Simulation summary

monoclinic hafnium(IV) oxide, H_i–V_Hf center, charge -3, C1 symmetry, local vibrational mode: the highest of 2, mainly a stretch of O-H; PBEsol at r2SCAN's lattice (remark: rough, as the stretch pulls hard on its neighbours); harmonic frequency 2939 cm⁻¹
gas-phase dissociative electron attachment e⁻ + ZrCpH2 → ZrH2⁻ + Cp; B2GP-PLYP-D3(BJ)//ωB97X-D3(BJ) (remark: not checked against measurements; spin-contaminated); thermochemical onset at 0 K 4.28 eV
bare Rh(111), surface Rh atom (bonded to 9 Rh, and to O of the adsorbate; 0.1 Å above the adsorbate-free surface's top heavy atom) beside intact adsorbed HCOOH, coverage 1.01 per nm²; r2SCAN ΔSCF on r2SCAN+rVV10 geometries (remark: at best metastable, as a reacted form is lower); Rh 3d5/2 core-level binding energy relative to EF (calibrated against one experimental peak) 307.08 eV; binding energy offset of the rhodium 3d5/2 photoemission peak from the substrate's own peak -0.14 eV; initial-state part of BE(Rh 3d5/2) − BE(substrate Rh 3d5/2) -0.22 eV; core-hole screening contribution to the Rh 3d5/2 BE shift relative to the substrate signal 0.08 eV
rutile germanium(IV) oxide (P42/mnm, no. 136), point defect Si_Ge, neutral charge state; r2SCAN; off-center displacement of Si 0.00 Å
beta-trisilicon tetranitride (P63/m, no. 176), P_Si–Mg_Si center, charge -1, C1 symmetry, local vibrational mode: the highest of 4 found about its light atoms, mostly of atoms other than the defect's P; HSE06 at r2SCAN's lattice (remark: further local modes may be missing); harmonic frequency 1221 cm⁻¹
HfCuGe2 (P4/nmm), r2SCAN structure; LAK + Boltzmann transport with a constant mean free path (remark: the same calculation in r2SCAN missed its lab check); ordinary Hall coefficient R0 at 295 K in a weak field parallel to a (negative for electron-like carriers) 5.89 ×10⁻¹⁰ m³/C; initial slope dρ_H/dB of the ordinary Hall resistivity at 295 K for B ∥ c (negative if electron-like) 1.96 ×10⁻¹⁰ m³/C; low-field ordinary Hall constant at 295 K, averaged over field directions (positive if hole-like) 4.58 ×10⁻¹⁰ m³/C
diamond cubic Si (Fd-3m), S on Si's site next to interstitial C, charge +1, spin 1/2, about Cs symmetry, nucleus: Si with 1 C at 1.89 Å and 3 Si at 2.34 to 2.43 Å, 1.89 Å from the atom with the most spin; HSE06 (remark: the isotropic part lacks core polarization); Fermi-contact hyperfine coupling a for silicon-29 33.4 MHz; ²⁹Si dipolar hyperfine coupling T (A∥ = a_iso + 2T) 0.99 MHz
reaction Ni(iPr-amd)2* → Ni(CH3CH(CH3)NC(CH3)NC(CH3)CH3)(iPr-amd)* + H* on Al/Ni-terminated NiAl(110) precovered with 21.9 Ni per nm², 1.64 nm² cell, iPr-amd: N,N'-diisopropylacetamidinate; harmonic transition-state theory on r2SCAN+rVV10//rev-vdW-DF2 (remark: the same calculation in rev-vdW-DF2 missed its lab check on clean surfaces' barriers; may include the slab's own magnetism; the barrier may be far too high, as the path may not begin at the reactant's lowest pose; the surface itself rearranges; may be too fast, as any rise to the separated fragments isn't counted); log10 of the forward rate coefficient in s⁻¹ at 200 °C 2.5; log10 of the forward rate coefficient in s⁻¹ at 300 °C 4.2; log10 of the forward rate coefficient in s⁻¹ at 400 °C 5.3
Cu at the Σ17 (530)[001] symmetric tilt grain boundary in bcc Mo, substituting for Mo, 1.15 solute atoms per nm²; r2SCAN + Landauer transport (remark: this method missed its lab check on pure metals' clean boundaries; may not be converged); ΔγGB (specific resistance change from the clean GB) -0.060 fΩ m²; RA product 0.800 fΩ m²; mean probability of electron backscattering at the interface 48.9 %; Landauer conductance per unit area 0.6113 ×10¹⁵ S/m²
Cu (copper) (Fm-3m, no. 225), atomic H adsorbate on the (100)-oriented surface, unreconstructed vicinal (9 -1 1) face with terraces 11.4 Å across, ledges along [011] decorated with one H per 7.6 Å, each binding to 2 Cu in the edge row and 1 Cu at the foot of the ledge; RPBE on rescaled PBEsol geometries (remark: not checked against measurements); energy relative to the most stable terrace site -0.08 eV
amorphous InGaZnO4 (cooled at 3 K/ps), O atom (bonded to 1 In and 2 Zn at 1.90 to 2.09 Å), defect-free, quenched sample 7; HSE06 on r2SCAN geometries (remark: such values missed their lab check; a learned potential made the glass; the sign means little, as η is near 1); ¹⁷O NMR quadrupolar coupling parameter C_Q -4.49 MHz
Sc-doped wurtzite GaN with Sc on 50% of cation sites, zero stress, one Ga24Sc24N48 special quasirandom structure (SQS); r2SCAN; a 3.383 Å; cell length c 5.136 Å
Zr5Ir3 (P63/mcm), r2SCAN structure; r2SCAN; ⟨vF⟩ 2.89 ×10⁵ m/s
the aqueous reaction HF + Si(OH)3(OSi(OH)2(NHSiH3)) → SiH3(NH2) + Si(OH)3(OSiF(OH)2), undissociated molecules at 1 mol/L in pure water, no explicit solvent; DLPNO-CCSD(T)/CBS//B3LYP-D4 plus ωB97M-V/SMD solvation (remark: checked against only a few measurements; the continuum hydrates HF too weakly); free energy of reaction ΔGr (T = 25 °C) -69.9 kJ/mol
rupture of the silicon–carbon bond of the low-k organosilicate model compound Si(OSiH3)2(OH)-CH3 by the OH⁻ anion in an aqueous medium, 3 added explicit waters, c(etchant) = 1 mol/L, along the associative path; B3LYP-D4/C-PCM (remark: this method missed its lab check); increase in Gibbs energy at 25 °C across the pair of points setting the barrier in ωB97M-V 167.5 kJ/mol
a-In–Ga–Zn–O with cation ratio In:Ga:Zn = 1:3:6, Zn atom (bonded to 4 O; 3.68 Å from the defect) (the higher in coupling of 2 such) at an O vacancy holding one H (charge -1; as H on metal; the missing O was bonded to 1 Ga and 3 Zn; nearest metals Zn at 1.4 Å, Zn at 1.4 Å, Zn at 1.6 Å, Zn at 3.4 Å and Zn at 3.4 Å); HSE06 on r2SCAN geometries (remark: such values missed their lab check; a learned potential made the glass; metals trap two of the electrons, and in HSE06 such forms are almost never as stable as charge +1); electric quadrupole interaction constant C_Q(⁶⁷Zn) 33.6 MHz
star-C4 adsorbed on Al/Sc-terminated Al3Sc(111), star-C4: three bare carbon atoms around a fourth; rev-vdW-DF2; minimum bond length from adsorbed-species carbon to surface aluminum 2.06 Å; minimum bond length from adsorbed-species carbon to surface scandium 2.10 Å; d(C–C) in the adsorbate 1.45 Å
isolated system of one neutral chromium atom and one neutral copper atom, lowest state found, impact parameter b = 0, vs. Ecm; scalar-relativistic LDA (remark: not checked against measurements); internuclear separation at closest approach for E = 1000 eV 0.520 Å; internuclear separation at closest approach for E = 3000 eV 0.3642 Å
uncovered (111) face of iridium, surface Ir atom (bonded to 9 Ir, and to C of the adsorbate; 0.2 Å above the adsorbate-free surface's top heavy atom; one of 2 alike) beside the adsorbed product of the step W(CO)5* → W(CO)4* + CO* (earlier: W(CO)6 dissociates at its bond to CO), adsorbate coverage of 0.98 per nm²; r2SCAN ΔSCF on r2SCAN+rVV10 geometries (remark: its lab check passed, but had no case like this; the product may have lower forms); Ir 4f7/2 core-level binding energy relative to EF (calibrated against one experimental peak) 61.10 eV; binding energy offset of the iridium 4f7/2 photoemission peak from the substrate's own peak 0.30 eV; initial-state part of BE(Ir 4f7/2) − BE(substrate Ir 4f7/2) -0.05 eV; core-hole screening contribution to the Ir 4f7/2 BE shift relative to the substrate signal 0.35 eV
the reaction NH2* + O* → NH* + OH* on Si-terminated C54-TiSi2(111); harmonic transition-state theory on rev-vdW-DF2 (remark: this method missed its lab check on barriers; the surface itself rearranges); log10 k_fwd (s⁻¹ per site, unit coverages) at 200 °C 4.9; log10 k_fwd (s⁻¹ per site, unit coverages) at 300 °C 6.2; log10 k_fwd (s⁻¹ per site, unit coverages) at 400 °C 7.2; common logarithm of the rate constant of the back reaction in s⁻¹ per site, at 300 °C and unit coverages 10.9
gaseous MnBr, name: manganese monobromide; ωB97M-V//ωB97X-D3(BJ) (remark: the quintet is spin-contaminated, so the true gap may differ much); Eel(quintet) − Eel(septet) 0.22 eV
pre-reaction complex for the gas-phase abstraction reaction ScCl3 + CH3 → ScCl2 + CH3Cl, spin multiplicity 2; PW6B95-D3(BJ)//ωB97X-D3(BJ) (remark: not checked against measurements); relative enthalpy at 298 K (vs. separated reactants) -53.3 kJ/mol
bare Ru(0001), C atom (in C8H10ORu; bonded to H, 2 C and Ru; one of 5 alike) of reacted RuCpEt(CO)2 (split into C8H10ORu (on Ru) and CO (on Ru)), coverage 0.99 per nm²; r2SCAN ΔSCF on r2SCAN+rVV10 geometries (remark: its lab check passed, but had no case like this; other products may be lower; a charge-transfer final state, so the main line may lie higher); C 1s core-level binding energy relative to EF (calibrated against one experimental peak) 284.74 eV
polar orthorhombic (Pca21) HfO2 with Ca on 3.12% of the cation sites and compensating vacancies on 1.56% of the O sites, (001) film at -2% biaxial strain, one quasi-random Hf31CaO63 cell; LDA (remark: not checked against measurements); calculated band-gap energy (counting any defect levels) 3.60 eV
gaseous RuI(CO), name: carbonyliodoruthenium; B2GP-PLYP-D3(BJ)//ωB97X-D3(BJ) (remark: not checked against measurements; a ground state's spin is unsure); vertical ionization energy 8.52 eV; AIE 8.08 eV; adiabatic electron affinity 2.83 eV
a-In–Ga–Zn–O with cation ratio In:Ga:Zn = 2:2:1, O atom (bonded to 3 In and 1 Zn; 3.17 Å from the defect) at interstitial H (charge -1; as a hydroxyl; nearest metals Zn at 2.5 Å, In at 2.7 Å, In at 2.8 Å, Ga at 2.9 Å and Zn at 2.9 Å); r2SCAN (remark: such values missed their lab check; a learned potential made the glass; it may ionize in a larger cell; metals trap two of the electrons, and in HSE06 such forms are almost never as stable as charge +1; includes a lasting rearrangement of the glass); ¹⁷O NMR quadrupolar coupling parameter C_Q 2.58 MHz; asymmetry ηQ of the quadrupole coupling tensor 0.86
antipolar o-Hf0.5Zr0.5O2 (Pbca) with Te substituted at 6.25% of the cation sites, zero stress, one Hf15Zr15Te2O64 special quasirandom structure (SQS); LDA (remark: not checked against measurements); shortest cell edge in the pseudocubic setting 4.985 Å; intermediate pseudocubic lattice constant 5.036 Å; largest pseudocubic lattice parameter 5.207 Å
gas-phase dissociation SnHEt3⁺ → SnHEt2 + C2H5⁺; ωB97M-V//ωB97X-D3(BJ) (remark: not checked against measurements); dissociation energy (T = 0 K) 2.55 eV
the reaction TiI3* → TiI2* + I* on N/Ti-terminated TiN(100); optB88-vdW//rev-vdW-DF2 (remark: the same calculation in rev-vdW-DF2 missed its lab check; the saddle has no imaginary mode on a rigid slab); ETS − EIS, with the adsorbed reactant as initial state 0.57 eV
a 2-atom Au cluster on bare cubic TaN(100), distorted, unreacted with the surface; PBEsol (remark: the same calculation in r2SCAN+rVV10 missed its lab check; the heaped form may be barely stable, or a saddle; a soft, vacancy-free slab, unlike the real crystal); energy of the heaped or upright form less the flat-lying form 1.35 eV
non-crystalline Al2O3 carrying 7.2 OH per nm² of surface, C atom (bonded to 2 H, C and Ga; one of 3 alike) of intact adsorbed GaEt3, adsorbate coverage of 0.90 per nm²; HSE06 ΔSCF on r2SCAN+rVV10 geometries (remark: not checked against measurements; one small patch, and a learned potential made the glass; the surface is metastable, as it has a lower form); core-level C 1s binding-energy shift (relative to C bonded to 2 H, C and Ga in gaseous GaEt3) -1.15 eV
*C2H5 → *C2H4 + *H on TaSi2(10-12) (Si-terminated); rev-vdW-DF2 (remark: not checked against measurements); energy change of the surface reaction, each species adsorbed on its own 0.32 eV